DFT results

Cd1 Ga1 Sb1 Se1 (space group No. 160)
functional: PET-OMAD-S (machine-learned potential)
remark: without LO-TO splitting
top zone-centre optical mode: 221 cm^-1